Simulation summary

Within HSE06 at r2SCAN's lattice, the nitrogen–scandium complex (N_O–Sc_Hf) in hafnium zirconate (space group #7) (polar orthorhombic phase, Hf and Zr in alternate (001) planes, charge +1, at a 3-fold site of O, C1 symmetry, local vibrational mode: the only one, mainly a stretch of O-N) (remark: its lab check passed, but had no case like this) is found to have a harmonic frequency of 1039 cm-1.
Within r²SCAN, lead substituting for magnesium (Pb_Mg) in magnesium aluminium oxide spinel (space group #227) is found to have a Q_Bader(Pb), q = +2 of 2.12 e, a Q_Bader(Pb), q = +1 of 1.70 e and a Q_Bader(Pb), q = 0 of 1.37 e.
The gallium–copper complex (Ga_Si–Cu_i) in alpha-quartz silicon(IV) oxide (minimum-energy configuration at every charge state) was studied in HSE (remark: not checked against measurements), where its Ω_rel at q = 0 equals 21.9 Å³, its dE_f/dε for biaxial strain in the (001) plane, tension positive, q = 0 equals -100 meV/%, its rate of change of the formation energy with uniaxial-stress tensile strain along [100], q = 0, lowest value over orientations equals -60 meV/% and its rate of change of the formation energy with uniaxial-stress tensile strain along [100], q = 0, highest value over orientations equals -27 meV/%.
Within binary-encounter-Bethe (BEB) theory on G0W0 levels//ωB97X-D3(BJ), gaseous AlMe(OH) (name: hydroxo(methyl)aluminium) (remark: not checked against measurements) is found to have a Maxwellian-averaged ionization rate coefficient at an electron temperature of 2 eV of 4.7e-16 m³/s, a Maxwellian-averaged ionization rate coefficient at an electron temperature of 3 eV of 2.8e-15 m³/s, a Maxwellian-averaged ionization rate coefficient at an electron temperature of 5 eV of 1.5e-14 m³/s and a Maxwellian-averaged ionization rate coefficient at an electron temperature of 10 eV of 6.7e-14 m³/s.
A C atom (bonded to 3 H and C; one of 2 alike) of intact adsorbed iPrOH on bare GaAs (110) substrate (adsorbed at an areal density of 0.74/nm²) was studied in r2SCAN+rVV10, where its carbon–hydrogen bond length equals 1.09 angstrom, its interatomic distance between bonded C atoms equals 1.51 angstrom and its vertical position with respect to the top non-H surface atom prior to adsorption equals 3.2 angstrom.
GaN (P63mc) with P on 6.25% of the N sites (2.7×10²¹ cm⁻³) (periodic array of neutral dopants, at the undoped r2SCAN lattice, site symmetry 3m) was studied in r²SCAN (remark: not checked against measurements), where its mean NN distance d_NN of P equals 2.157 angstrom, its minimum nearest-neighbour distance of P equals 2.147 angstrom, its longest bond distance from P to its first coordination shell equals 2.187 angstrom, its shift of P away from its nominal lattice site equals 0.07 angstrom and its average first-nearest-neighbor (1NN) distance at the host site prior to substitution equals 1.948 angstrom.
Within RPBE//rev-vdW-DF2, C–SiH3 bond scission in cyclo[C(CH3)(SiH3)CHCHCHCH]* giving (MeCp)* + SiH3* on Si-terminated ZrSi2(021) (lattice axes c < a < b) (remark: the reactant is unbound in this method, so this means little) is found to have an activation barrier relative to the adsorbed reactant of 0.63 eV.
Within GGA-PBEsol, Re randomly substituted for Ir in cubic iridium (space group #225) (defect-to-lattice-site ratio 12.0:100) is found to have a Fermi-level DOS per atom of 0.84 states/(eV atom).
thermal ALD of Co on Co(0001) from Co(CO)3(NO), then O2, then CH3OH (doses: 10 Pa for 2 s then 100 Pa for 10 s then 100 Pa for 10 s, with 5 s purges) was studied in a mean-field microkinetic model on RPBE//rev-vdW-DF2 (worse than guessing on published processes) (remark: this model missed its lab check; the model has no sink for the precursor's carbon, so any that stays limits growth; no sign that the precursor is stable), where its T_max of the ALD window (temperature scan from 50 to 400 °C) equals 275 °C.
Within rev-vdW-DF2//r2SCAN+rVV10, the removal of one surface atom as SiBr4(g) on initially bare β-Si3N4(10-10), after replacing 1.5 N per nm² by 3 Br each (1.32 nm² cell) (remark: not checked against measurements; a rebuilt layer, which a real surface needn't reach; an upper bound) is found to have an E_rem, lowest value among the sites found, any ligands sourced from the surface of 8.69 eV.
a BaTiO3-based perovskite alloy with 2 Na on the Ba sublattice and 2 Nb on the Ti sublattice per 8 formula units (single quasirandom supercell with Cm symmetry at zero stress) was studied in r2SCAN+rVV10 (remark: not checked against measurements), where its normalized projection of the VBM onto O atoms equals 0.99, its titanium character of the conduction-band-edge states equals 0.73, its niobium character of the conduction-band-edge states equals 0.20 and its oxygen character of the conduction-band-edge states equals 0.06.
The recoil ejection of Cl from the surface of initially bare cubic TaN(100), then modified (added Cl: 5.2 per nm²) (4.47 eV primary knock-on atom Cl in the topmost position, 1 Cl–Ta bond to the slab, directed along the normal toward vacuum, 0.77 nm² cell, 0 K, one simulation) was studied in r2SCAN molecular dynamics, where its site-projected magnetic moment of the Cl (atomic spheres) at 10.61 fs equals 0.00 Bohr magnetons, its site-projected magnetic moment of the Cl (atomic spheres) at 23.85 fs equals 0.01 Bohr magnetons, its site-projected magnetic moment of the Cl (atomic spheres) at 40.07 fs equals 0.12 Bohr magnetons, its site-projected magnetic moment of the Cl (atomic spheres) at 59.72 fs equals 0.26 Bohr magnetons and its site-projected magnetic moment of the Cl (atomic spheres) at 82.17 fs equals 0.36 Bohr magnetons.
Within r²SCAN, a Ga atom (bonded to 5 O; 2.38 Å from the defect) at interstitial H (charge -1; as a hydroxyl; nearest metals Ga at 2.4 Å, Ga at 2.5 Å, In at 2.6 Å, In at 2.9 Å and Ga at 3.3 Å) in In-Ga-Zn oxide (amorphous, 3:2:1 metal atomic ratio) (remark: such values missed their lab check; a learned potential made the glass; metals trap two of the electrons, and in HSE06 such forms are almost never as stable as charge +1; the sign means little, as η is near 1) is found to have a C_Q(⁷¹Ga) of -22.3 MHz and a η (EFG) of 0.90.
The carbon–hydrogen complex (C_N–H_i) in wurtzite aluminium nitride (space group #186) (charge +4, C1 symmetry, local vibrational mode: the highest of 4, mainly a stretch of C-H) was studied in r²SCAN (remark: the structure may be metastable in r2SCAN), where its proportion of the vibrational mode's kinetic energy localised on the hydrogen of the defect equals 0.93, its proportion of the vibrational mode's kinetic energy localised on the carbon of the defect equals 0.07 and its polar angle θ of the displacement relative to c (defect H) equals 82 degrees.
Within RPBE on rescaled r2SCAN geometries, a pair of substitutional titanium (replacing aluminum) and interstitial oxygen atoms in cubic ruthenium monoaluminide (space group #221) (CsCl-type, 108 sites, 3.43 Å separation, no host atom shared as a neighbour, O surrounded by 2 Al and 2 Ru) (remark: not checked against measurements) is found to have a binding energy (positive for attraction) of -0.059 eV.
Within ωB97X-D3(BJ), the gas-phase ligand-exchange TS for HfCl4 + SiF4 → HfCl3F + SiClF3 (along the singlet reaction coordinate) is found to have an imaginary frequency magnitude of 83 cm-1 and a Hirshfeld fragment charge (first reactant) of 0.13 e.